First-principles data

Crystal & Space group & System & Functional & Result \\
\hline
cubic Ba$_3$AsI$_3$ & - & - & HSE06 hybrid DFT & calculated E$_g$^dir 1.36 eV \\
Hg$_2$Li$_2$S$_3$ & I$\bar{4}$m2 & - & the Wannier-Mott model (on r²SCAN's masses and permittivity) & Wannier exciton Bohr radius a$_X$ 30.2 Å; Wannier-Mott exciton binding energy 0.035 eV \\
ordered Mg$_{0.8}$Hg$_{0.2}$O & P3m1 & - & HSE06 hybrid DFT & calculated E$_g$^dir 3.09 eV \\
TiCa$_2$O$_4$ & P2$_1$/c & - & r2SCAN meta-GGA & ρ 3.67 g/cc; signed distance to the hull of all other phases (positive above) 24 meV atom⁻¹; cohesive energy of the solid 6.25 eV per atom \\
H2B2P2O7 & P21212 & - & r2SCAN meta-GGA & magnetic moment 0.00 μB per atom \\
Hg2O2·H2O & P21 & - & r²SCAN+D4 & ΔH$_f$ -0.66 eV per atom \\
NaAuF4 & P4/mbm & - & DFT (PBEsol) & calculated band gap 2.08 eV \\
KBaBi & P63/mmc & - & HSE06 hybrid DFT & ΔH$_f$ -0.86 eV per atom \\
Cu$_3$Na$_2$KAs$_2$ & R$\bar{3}$m & temperature: 600, bands: hse06, doping: 20 & r²SCAN's bands fitted to HSE06's (with spin-orbit coupling) & E$_g$ used (HSE06+SOC, < 0 for band overlap) 1.19 eV \\
KLu2F7 & Cmmm & - & r²SCAN, of the electrons alone, at long wavelengths & optical refractive index 1.454; birefringence magnitude 0.015 \\
RbLiPb2Te3 & R3m & - & r2SCAN meta-GGA & electronic contribution to the dielectric constant 9.27; min. optical phonon freq. (Γ point) 31 cm⁻¹; wavenumber of the highest vibrational mode at the Brillouin zone center with TO–LO splitting 337 cm⁻¹ \\
SnCd$_6$Sc$_2$C & R3m & wavelength: 532, thickness: 10 & PBEsol, for the best-conducting or the mean polarisation & energy of the first plasmon for the polarisation of highest conductivity or averaged over polarisations 10.38 eV \\